DFT results

crystal	space group	functional	remark	electron band mass [m_0]
trigonal KScTe2	P-3m1	mBJ	-	0.86
rhombohedral Al3Ga4P4As3	R3m	LDA	-	0.13
triclinic Co4SbAs3S4	P1	MS1	-	2.46
RbCuS	Cmcm	GGA-PBEsol	-	0.47
BaSr2Sb2	P-3m1	GGA-PBEsol	-	0.39
monoclinic ordered Ba0.25Sr0.75CaSn	Pm	GLLB-SC	-	0.25
cubic InAuTi	F-43m	TASK	-	0.78
rhombohedral WLu3Y3O12	R3	r²SCAN	doubtful	5.20
NbVMoO8	Cm	GGA-PBEsol	-	1.05
tetragonal CdPb4Te5	I4/m	r²SCAN	doubtful: the gap is so narrow that the bands may be inverted	0.17
rhombohedral ordered Sc0.25In0.25Al0.5N	R-3m	GGA-PBEsol	-	0.48
cubic HfCa6S8	Fm-3m	GGA-PBEsol	-	0.52